Computed values

Calculations on Ti2WHfSi4 (space group No. 6) with DFT (PBEsol) yield an average DOS within approximately ±0.2 eV of the Fermi level of 0.528 states/eV per atom.

Calculations on AuCu3-type Pb3La with rSCAN yield an average DOS within approximately ±0.2 eV of the Fermi level of 0.649 states/eV per atom.

Calculations on copper dialuminide (space group No. 164) with DFT (PBEsol) yield an average DOS within approximately ±0.2 eV of the Fermi level of 0.271 states/eV per atom and a mean Fermi speed of 9.426 10⁵ m/s.

With r2SCAN+rVV10, we obtain for Ag2LiCsCl6 (space group No. 119) (under an applied pressure of 1.5 GPa) an average DOS within approximately ±0.2 eV of the Fermi level of 0.203 states/eV per atom.